Formula, Space group, System, Functional, Ionization energy [eV]
CaGe2P2, R-3m, "sheet, 2 layers", rVV10, 4.05